Sr<sub>3</sub>SSe<sub>2</sub> (010) in Immm (d<sub>slab</sub> = 6.1 Å) was studied in BLYP, where its electron affinity equals 1.67 eV.

Within DFT-r2SCAN, the point defect S<sub>Bi</sub> in anti-Ruddlesden–Popper Bi<sub>2</sub>Ca<sub>4</sub>O (sublattice concentration 1/10) is found to have an a-axis length of 4.703 Å, a cell parameter along the c axis of 16.50 Å, an average distance from the dopant site to its 9 nearest neighbors of 3.228 Å and a change in cell volume per atom of -1.426 %.